Simulation summary

formula	space group	theory	calculated Eg [eV]
PbZrO3	Imma	HISS	3.65